At the ωB97M-V//ωB97X-D3(BJ) level, the gas-phase dissociative electron attachment e⁻ + SnH2(NMe2)2 → SnH2(NMe2)⁻ + NMe2 (remark: not checked against measurements) shows a thermochemical threshold energy at 0 K of 0.57 eV.